Simulation summary

Calculations on TiZrZn2 in P4/mmm with HSE06 yield a G$_{VRH}$ of 57.97 GPa, a Young's modulus (Voigt–Reuss–Hill average) of 148.9 GPa, a C$_{11}$ of 149.0 GPa, a C$_{12}$ of 97.68 GPa, a C$_{13}$ of 96.38 GPa and a C$_{33}$ of 156.9 GPa.